Calculated properties

the IrH(PF₃)₄–purge–SiH₂Cl₂–purge sequence for thermal ALD of IrSi on the Si-terminated IrSi(011) substrate (lattice constants b < a < c) (doses: 10 Pa for 2 s then 100 Pa for 10 s, with 5 s purges) was studied in a mean-field microkinetic model on rev-vdW-DF2 (worse than guessing on published processes) (remark: this model missed its lab check; growth from the precursor alone may be false; some by-products' volatility is assumed; saturation is unsure, as dense layers rebuild the surface; no growth of IrSi; that may be false, as this functional puts deposition too far uphill), where its net number of Si atoms deposited per unit area per cycle at 400 °C equals 0.0070 atoms/nm².
two-step thermal ALD cycle (Ti(CH₃CH(CH₃)O)4 / SiH₂I₂) depositing TiSi₂ on Si-terminated C49-TiSi₂(021) with axes a < c < b (doses: 10 Pa for 2 s then 100 Pa for 10 s, with 5 s purges) was studied in a mean-field microkinetic model on RPBE//rev-vdW-DF2 (worse than guessing on published processes) (remark: this model missed its lab check; growth from the precursor alone may be false; the model has no sink for the precursor's carbon, so any that stays limits growth; some by-products' volatility is assumed; no growth of TiSi2; that may be false, as this functional puts deposition too far uphill), where its net number of Si atoms deposited per unit area per cycle at 100 °C equals 0.00 atoms/nm², its net number of Ti atoms deposited per unit area per cycle at 100 °C equals 0.00 atoms/nm², its net number of Si atoms deposited per unit area per cycle at 200 °C equals 0.00 atoms/nm², its net number of Ti atoms deposited per unit area per cycle at 200 °C equals 0.00 atoms/nm², its net number of Si atoms deposited per unit area per cycle at 300 °C equals 0.00 atoms/nm² and its net number of Ti atoms deposited per unit area per cycle at 300 °C equals 0.00 atoms/nm².
Within a mean-field microkinetic model on r2SCAN+rVV10//rev-vdW-DF2 (worse than guessing on published processes), three-step thermal ALD of MoSi₂ (MoCl₅ pulse, then SiH₄ pulse, then H₂ pulse) on Si-terminated hexagonal MoSi₂(101̄1) (doses: 10 Pa for 2 s then 100 Pa for 10 s then 100 Pa for 10 s, with 5 s purges) (remark: this model missed its lab check; some by-products' volatility is assumed; saturation is unsure, as dense layers rebuild the surface; no growth of MoSi2; that may be false, as this functional puts deposition too far uphill; the amount may depend on the film's assumed reach) is found to have a net number of Si atoms deposited per unit area per cycle at 200 °C of -0.0056 atoms/nm².
Within a mean-field microkinetic model on RPBE//rev-vdW-DF2 (worse than guessing on published processes), thermal ALD of TiSi on Si-terminated TiSi(210) (axes b < c < a) from TiCpCl3, then SiH2Cl2 (doses: 10 Pa for 2 s then 100 Pa for 10 s, with 5 s purges) (remark: this model missed its lab check; the model has no sink for the precursor's carbon, so any that stays limits growth; some by-products' volatility is assumed; no growth of TiSi, with solid SiC favoured; that may be false, as this functional puts deposition too far uphill) is found to have a net number of Si atoms deposited per unit area per cycle at 300 °C of 0.0063 atoms/nm² and a net number of Ti atoms deposited per unit area per cycle at 300 °C of 0.00 atoms/nm².
Within a mean-field microkinetic model on rev-vdW-DF2 (worse than guessing on published processes), thermal ALD of Ti5Si3 on Si/Ti-terminated Ti5Si3(0001) from Ti(N(CH3)2)2Cl2, then Si2Cl6, then H2 (doses: 10 Pa for 2 s then 100 Pa for 10 s then 100 Pa for 10 s, with 5 s purges) (remark: this model missed its lab check; growth from the precursor alone may be false; the model has no sink for the precursor's carbon, so any that stays limits growth; some by-products' volatility is assumed; no growth of Ti5Si3, with solid TiC favoured; that may be false, as this functional puts deposition too far uphill) is found to have a net number of Si atoms deposited per unit area per cycle at 100 °C of 0.00 atoms/nm² and a net number of Ti atoms deposited per unit area per cycle at 100 °C of 0.00 atoms/nm².
Within a mean-field microkinetic model on RPBE//rev-vdW-DF2 (worse than guessing on published processes), thermal ALD of ZrSi2 on Si-terminated ZrSi2(021) (axes c < a < b) from Zr(N(CH3)2)4, then SiHCl3, then H2 (doses: 10 Pa for 2 s then 100 Pa for 10 s then 100 Pa for 10 s, with 5 s purges) (remark: this model missed its lab check; growth from the precursor alone may be false; the model has no sink for the precursor's carbon, so any that stays limits growth; saturation is unsure, as dense layers rebuild the surface; no growth of ZrSi2; that may be false, as this functional puts deposition too far uphill) is found to have a net number of Si atoms deposited per unit area per cycle at 100 °C of 0.00 atoms/nm², a net number of Zr atoms deposited per unit area per cycle at 100 °C of 0.00 atoms/nm², a net number of Si atoms deposited per unit area per cycle at 200 °C of 0.00 atoms/nm², a net number of Zr atoms deposited per unit area per cycle at 200 °C of 0.00 atoms/nm², a net number of Si atoms deposited per unit area per cycle at 300 °C of 0.00 atoms/nm² and a net number of Zr atoms deposited per unit area per cycle at 300 °C of 0.00 atoms/nm².
thermal ALD of Mo3Si on Si-terminated Mo3Si(110) from Mo((CH3)3CN)2(N(CH3)2)2, then SiH4, then H2 (doses: 10 Pa for 2 s then 100 Pa for 10 s then 100 Pa for 10 s, with 5 s purges) was studied in a mean-field microkinetic model on rev-vdW-DF2 (worse than guessing on published processes) (remark: this model missed its lab check; growth from the precursor alone may be false; the model has no sink for the precursor's carbon, so any that stays limits growth; saturation is unsure, as dense layers rebuild the surface; unlimited, CVD-like growth from an endless supply of gas, off the film's composition, with solid C favoured; the precursor alone deposits more if its residues can form a compound), where its net number of Si atoms deposited per unit area per cycle at 400 °C equals 190 atoms/nm².
Within a mean-field microkinetic model on optB88-vdW//rev-vdW-DF2 (worse than guessing on published processes), thermal ALD of CoSi on Co/Si-terminated CoSi(100) from Co(acac)3, then SiH3Cl (doses: 10 Pa for 2 s then 100 Pa for 10 s, with 5 s purges, acac: acetylacetonate) (remark: this model missed its lab check; the model has no sink for the precursor's carbon, so any that stays limits growth; no growth of CoSi, with solid SiC favoured; that may be false, as this functional puts deposition too far uphill) is found to have a net number of Si atoms deposited per unit area per cycle at 400 °C of 0.0080 atoms/nm².
Within a mean-field microkinetic model on RPBE//rev-vdW-DF2 (worse than guessing on published processes), thermal ALD of WSi₂ on Si-terminated tetragonal WSi₂(112) using W(C₆H₆)₂ and then Si₂H₆ (doses: 10 Pa for 2 s then 100 Pa for 10 s, with 5 s purges) (remark: this model missed its lab check; the model has no sink for the precursor's carbon, so any that stays limits growth; saturation is unsure, as dense layers rebuild the surface; no growth of WSi2, with solid SiC favoured; that may be false, as this functional puts deposition too far uphill) is found to have a net number of Si atoms deposited per unit area per cycle at 400 °C of 0.0080 atoms/nm² and a net number of W atoms deposited per unit area per cycle at 400 °C of 0.00 atoms/nm².